With r2SCAN, we obtain for a V_O–2H complex near the Al2O3/Ga-terminated GaAs(001) interface (0.1 Å into the amorphous Al2O3 from interface 1, the upper cation-terminated (001) face of GaAs against Al2O3) (remark: one site in one model; the passivant doesn't stay bonded at the defect; includes a wider rearrangement of the stack; the same calculation in HSE06 missed its lab check) an E(+4/+2) − E_V, with E_V of GaAs of 0.06 eV.
With HSE06, we obtain for a Ga vacancy near the interface of a HfO2 layer on a GaAs(110) substrate (5.0 Å into the GaAs from interface 2, the lower (110) face of GaAs against HfO2, at a site bonded to 4 As) (remark: one site in one model; a metastable level; a broken-symmetry spin state; this method missed its lab check) an E(-1/-2) − E_V, with E_V of GaAs of 0.36 eV, a thermodynamic transition level (-1/-2), energy below the conduction band edge of GaAs of 0.89 eV, an ε(-1/-2) − E_VBM, a-HfO2 of 3.52 eV and a (-1/-2) charge transition level below the CBM of amorphous HfO2 of 2.03 eV.